Within DFT (PBEsol), monolayer GeSe (SnS type) (at +4% strain along the armchair axis with the other axis held, relaxed from a polar start) (remark: not checked against measurements) is found to have a computed bandgap of 1.01 eV.
wurtzite Zn0.67Mg0.33O:Y with 4.17% cation-site substitution and 2.08% of cation sites vacant for charge compensation (stress-free, one quasi-random Zn29Mg16Y2O48 cell, uniform polarization reversal through the layered hexagonal structure) was studied in HSE06 on r2SCAN+rVV10 geometries, where its computed bandgap (at the transition state) equals 3.33 eV.
Ca-Ti co-doped wurtzite AlN with 16.7% Ca and 16.7% Ti on the cation sites ((0001) film at +1% biaxial strain, one quasi-random Al32Ca8Ti8N48 cell) was studied in HSE06 on r2SCAN+rVV10 geometries (remark: this method missed its lab check), where its computed bandgap (counting any defect levels) equals 2.49 eV.
Hf/C co-substituted wurtzite AlN (8.33% of cation sites Hf, 8.33% of anion sites C) (stress-free, one quasi-random Al44Hf4C4N44 cell) was studied in HSE06 on r2SCAN+rVV10 geometries (remark: this method missed its lab check), where its computed bandgap (counting any defect levels) equals 4.00 eV.
Within HSE06 on r2SCAN+rVV10 geometries, Ca:Hf0.5Zr0.5O2 in the antipolar Pbca phase, 3.12 cation% Ca, with compensating V_O on 1.56% of O sites (clamped to the polar phase's (001) plane at -1% biaxial strain, in its own lowest orientation, one quasi-random Zr16Hf15CaO63 cell) (remark: not checked against measurements) is found to have a computed bandgap (counting any defect levels) of 5.42 eV.
Ruddlesden-Popper Ba2SnO4 in I4/mmm was studied in HSE06 on r2SCAN+rVV10 geometries, where its computed bandgap equals 4.48 eV.
Y/Ta co-doped orthorhombic Pbcn HfO2 with 12.5% Y and 12.5% Ta on the cation sites (stress-free, one quasi-random Hf24Y4Ta4O64 cell) was studied in r2SCAN+rVV10 (remark: not checked against measurements), where its computed bandgap (counting any defect levels) equals 4.72 eV.
Within DD-PBE0 on r2SCAN+rVV10 geometries, the perovskite polymorph of KTaO3 ((001) film at +3% biaxial strain, space group Amm2) (remark: not checked against measurements) is found to have a computed bandgap of 4.36 eV.